orthorhombic Al3AsGaSb3 [No. 38] by r2SCAN => excess enthalpy over a mechanical mixture of Amm2 GaAl3As4 and Amm2 GaAl3Sb4 42.57 meV/atom